First-principles data

transition-state theory on optB88-vdW//r²SCAN+rVV10 gives tetrakis(dimethylamido)titanium adsorbed on a full inhibitor layer of acetic acid (bound by AcOH + OH* → C2H3O2* + H2O; 3.4 per nm²), less one molecule per cell, on OH-terminated amorphous SiO2 (4.1 OH nm⁻²) (1.45 nm² cell) (remark: not checked against measurements; one patch of a glass that a learned potential made; the slab has a lower form; with estimated vibrations) an Arrhenius E_des for intact molecular desorption at 250 °C of 0.97 eV, a base-10 logarithm of the rate constant for desorption of the intact molecule in s⁻¹ at 150 °C of 7.2, a base-10 logarithm of the rate constant for desorption of the intact molecule in s⁻¹ at 250 °C of 9.5 and a base-10 logarithm of the rate constant for desorption of the intact molecule in s⁻¹ at 350 °C of 11.0.

transition-state theory on ωB97M-V//r²SCAN+rVV10 gives HfCl4 adsorbed on a full inhibitor layer of (dimethylamino)trimethylsilane (bound by SiMe3(NMe2) + H* → SiC3H9* + C2H7N; 2.0 per nm²), less one molecule per cell, on beta-Si3N4 (0001) with 6.0 OH and 6.0 NH groups per nm² (1.50 nm² cell) (remark: not checked against measurements; the slab has a lower form; with estimated vibrations) an Arrhenius E_des for intact molecular desorption at 250 °C of 1.91 eV, a base-10 logarithm of the rate constant for desorption of the intact molecule in s⁻¹ at 150 °C of -4.7, a base-10 logarithm of the rate constant for desorption of the intact molecule in s⁻¹ at 250 °C of -0.3 and a base-10 logarithm of the rate constant for desorption of the intact molecule in s⁻¹ at 350 °C of 2.6.